DFT results

Formula & Symmetry & Case & Functional & Remark & Result \\
\hline
amorphous oxide with a metal composition of In:Ga:Zn = 4:2:3 & - & O atom (neighbours Ga at 1.94 Å (which has 5 O), Zn at 1.96 Å (4 O), In at 2.21 Å (6 O), In at 2.25 Å (5 O); 2.45 Å from the defect) at an O vacancy (charge 0; the missing O was bonded to 3 In and 1 Zn; nearest metals In at 1.9 Å, In at 2.2 Å, Zn at 2.3 Å, In at 2.3 Å and Zn at 3.2 Å) & HSE06 ΔSCF on r2SCAN geometries & not checked against measurements; a learned potential made the glass; it may ionize in a larger cell & O 1s BE shift vs. mean O BE of the defect-free film -0.23 eV \\
amorphous InGaZnO$_{4}$ & - & O atom (neighbours Zn at 2.02 Å (which has 4 O), In at 2.11 Å (5 O), In at 2.12 Å (5 O), In at 2.27 Å (5 O); 2.54 Å from the defect) at an O vacancy (charge +2; the missing O was bonded to 3 In; nearest metals In at 2.1 Å, In at 2.2 Å, In at 2.2 Å, Zn at 3.0 Å and In at 3.2 Å) & LAK ΔSCF on r2SCAN geometries & not checked against measurements; a learned potential made the glass; without the cell's charged background, about 0.2 eV higher per unit of positive charge & O 1s BE shift vs. mean O BE of the defect-free film 0.34 eV \\
HfO$_{2}$ on the In-terminated InP(001) surface & - & O atom (bonded to 2 Hf at 1.90 to 2.02 Å with an angle of 120°; 4.6 Å into the amorphous HfO2 from the interface) in a stack & r2SCAN ΔSCF on HSE06 geometries & atoms' shifts narrowly missed their lab check; one small model of the interface & O 1s binding energy shift relative to the average inside the amorphous HfO$_{2}$ -0.87 eV \\
amorphous SiO$_{2}$ capped with amorphous Al$_{2}$O$_{3}$ & - & O atom (bonded to 2 Al at 1.71 to 1.76 Å with an angle of 128°; 3.6 Å from the defect's centre; 3.6 Å into the amorphous Al2O3 from the interface) at an O vacancy (charge -2; 4.4 Å into the amorphous Al2O3 from the interface) in a stack & r2SCAN ΔSCF on HSE06 geometries & atoms' shifts narrowly missed their lab check; one small model of the interface; includes a wider rearrangement of the stack & O 1s binding energy shift with respect to the same atom without the defect -2.44 eV \\
amorphous oxide with a metal composition of In:Ga:Zn = 4:1:1 & - & O atom (neighbours Ga at 1.90 Å (which has 5 O), In at 2.01 Å (5 O), In at 2.07 Å (6 O)), non-defective cell, melt-quench realization 3 & LAK ΔSCF on r2SCAN geometries & not checked against measurements; a learned potential made the glass & O 1s BE shift vs. mean O BE of the defect-free film 0.20 eV \\
amorphous Ga-Zn oxide (Ga:Zn = 1:5) & - & O atom (of a hydroxyl; neighbours Zn at 1.98 Å (which has 4 O), Zn at 2.02 Å (4 O), Zn at 2.06 Å (4 O); H at 0.970 Å; 0.97 Å from the defect) at interstitial H (charge -1; as a hydroxyl; nearest metals Zn at 2.5 Å, Zn at 2.5 Å, Zn at 2.6 Å, Zn at 2.6 Å and Zn at 3.1 Å) & LAK ΔSCF on r2SCAN geometries & a learned potential made the glass; metals trap two of the electrons, and in HSE06 such forms are almost never as stable as charge +1; includes a lasting rearrangement of the glass; without the cell's charged background, about 0.2 eV higher per unit of positive charge & O 1s BE shift vs. mean O BE of the defect-free film 2.05 eV \\
amorphous oxide with a metal composition of In:Ga:Zn = 3:1:2 & - & O atom (neighbours In at 2.04 Å (which has 6 O), In at 2.08 Å (6 O), In at 2.19 Å (6 O)), non-defective cell, melt-quench realization 7 & HSE06 ΔSCF on r2SCAN geometries & not checked against measurements; a learned potential made the glass & O 1s BE shift vs. mean O BE of the defect-free film -0.39 eV \\
α-cristobalite SiO$_{2}$(101) slab with single (Q3) silanols at a coverage of 4.9 nm⁻² & - & O atom (in C6H20HfN3O3Zr; bonded to H, Hf and Zr) of the adsorbed product of the step Hf-O-H* + Zr(NMe2)4 → Hf-O-Zr(NMe2)3* + HNMe2 (earlier: HfCl4 binds at O-H and loses Cl as HCl, then H2O replaces the grafted group's Cl with OH, releasing HCl (three times)), adsorption density 0.61 nm⁻² & PBEsol ΔSCF on r2SCAN+rVV10 geometries & not checked against measurements; the product may have lower forms & E$_{B}$(O 1s) − E$_{B}$(O 1s of O bonded to 2 H in gas-phase H$_{2}$O) -2.20 eV \\
amorphous In-Zn-O with In:Zn = 1:3 & - & O atom (of a hydroxyl; neighbours Zn at 2.07 Å (which has 4 O), Zn at 2.13 Å (4 O), Zn at 2.24 Å (4 O); H at 0.988 Å; 0.99 Å from the defect) at interstitial H (charge -1; as a hydroxyl; nearest metals Zn at 2.2 Å, Zn at 2.4 Å, Zn at 2.4 Å, Zn at 2.4 Å and Zn at 2.4 Å) & LAK ΔSCF on r2SCAN geometries & a learned potential made the glass; it may ionize in a larger cell; metals trap two of the electrons, and in HSE06 such forms are almost never as stable as charge +1; without the cell's charged background, about 0.2 eV higher per unit of positive charge & O 1s BE shift vs. mean O BE of the defect-free film 1.08 eV \\
amorphous In-Ga-Zn oxide (In:Ga:Zn = 1:3:2) & - & O atom (neighbours Ga at 1.88 Å (which has 4 O), Ga at 1.90 Å (4 O), Zn at 1.96 Å (4 O); 3.41 Å from the defect) at an O vacancy holding one H (charge +1; as H on metal; the missing O was bonded to 1 In, 1 Ga and 2 Zn; nearest metals Ga at 1.8 Å, Zn at 1.9 Å, In at 2.4 Å, Zn at 2.6 Å and Ga at 3.6 Å) & r2SCAN ΔSCF & not checked against measurements; a learned potential made the glass; without the cell's charged background, about 0.2 eV higher per unit of positive charge & O 1s BE shift vs. mean O BE of the defect-free film -0.53 eV \\
monoclinic HfZrO$_{4}$ & Pc, no. 7 & nearest-neighbor V$_\text{O}$–Ga$_\text{Hf}$ pair, polar orthorhombic phase, Hf and Zr in alternate (001) planes, charge -1, on the O site with 2 Hf at 2.04 to 2.14 Å and 1 Zr at 2.17 Å, atom: O with 1 Ga at 2.14 Å, 2 Zr at 2.17 to 2.22 Å and 1 Hf at 2.23 Å, 2.1 Å from the defect & r2SCAN ΔSCF & such values missed their lab check & O 1s BE shift referenced to the same crystallographic site in the pristine host -0.53 eV; ΔE$_{B}$(O 1s) relative to the perfect-crystal O site average -0.31 eV; initial-state component of the oxygen 1s XPS chemical shift, referenced to the same crystallographic site in the defect-free host -0.26 eV; final-state contribution to the O 1s core-level shift relative to the same site in the perfect crystal -0.27 eV \\
amorphous Al2O3 between Mo(110) electrodes with 6.2 more O per nm² & - & O atom (bonded to 3 Al at 1.77 to 2.07 Å; 1.7 Å from the defect's centre; 3.1 Å into the amorphous Al2O3 from the electrode's outer plane) at an O vacancy (3.9 Å into the amorphous Al2O3 from the electrode's outer plane) in a stack & PBEsol ΔSCF on r2SCAN geometries & atoms' shifts narrowly missed their lab check; one small model of the interface; the stack has a lower, rebuilt form; includes a wider rearrangement of the stack; the shift's zero is unsure by a few tenths of an eV & O 1s XPS chemical shift from the mean binding energy 3–5.5 Å from the metal electrode in defect-free amorphous Al$_{2}$O$_{3}$ -0.12 eV; O 1s binding energy shift due to initial-state effects, taking as reference the mean line 3 to 5.5 Å from the metal in the defect-free amorphous Al$_{2}$O$_{3}$ layer 0.23 eV; O 1s ΔBE, final-state part (ref. mean line 3–5.5 Å from the metal in defect-free a-Al$_{2}$O$_{3}$) -0.35 eV \\
amorphous oxide with a metal composition of In:Ga:Zn = 10:1:1 & - & O atom (neighbours In at 2.16 Å (which has 5 O), In at 2.18 Å (5 O), In at 2.29 Å (6 O), In at 2.32 Å (7 O)), non-defective cell, melt-quench realization 2 & HSE06 ΔSCF on r2SCAN geometries & not checked against measurements; a learned potential made the glass & O 1s BE shift vs. mean O BE of the defect-free film 0.39 eV \\
Al$_{2}$SiO$_{5}$/GaN(0001) interface & - & O atom (bonded to 3 Al at 1.76 to 1.95 Å; 2.7 Å into the amorphous Al2SiO5 from the interface at the Ga face (0001) of GaN) in a stack & PBEsol ΔSCF on HSE06 geometries & atoms' shifts narrowly missed their lab check; one small model of the interface & O 1s binding energy shift relative to the average inside the amorphous Al$_{2}$SiO$_{5}$ -1.08 eV; O 1s XPS shift (initial-state part, referenced to the average peak position inside the amorphous Al$_{2}$SiO$_{5}$ film) -0.81 eV; final-state contribution to the O 1s core-level shift relative to the mean line inside the amorphous Al$_{2}$SiO$_{5}$ -0.27 eV \\
Al$_{2}$O$_{3}$/Si(001) stack & - & O atom (bonded to 1 Si at 1.61 Å and 1 Al at 1.74 Å with an angle of 168°; 3.3 Å from the defect's centre; 1.2 Å into the amorphous Al2O3 from the interface) at a Si dangling bond (backed by three Si) (charge 0; spin moment 1 μB; 0.6 Å into the Si from the interface) in a stack & PBEsol ΔSCF on HSE06 geometries & atoms' shifts narrowly missed their lab check; one small model of the interface; the mean of any spin-split line & O 1s binding energy shift with respect to the same atom without the defect -0.04 eV \\
SiO$_{2}$/Si(110) structure after nitridation & - & O atom (bonded to 2 Si at 1.59 to 1.60 Å with an angle of 147°; 5.8 Å into the amorphous SiO2 from the interface) in a stack & PBEsol ΔSCF on HSE06 geometries & atoms' shifts narrowly missed their lab check; one small model of the interface & O 1s binding energy shift relative to the average inside the amorphous SiO$_{2}$ -0.06 eV; O 1s XPS shift (initial-state part, referenced to the average peak position inside the amorphous SiO$_{2}$ film) -0.24 eV; final-state contribution to the O 1s core-level shift relative to the mean line inside the amorphous SiO$_{2}$ 0.18 eV \\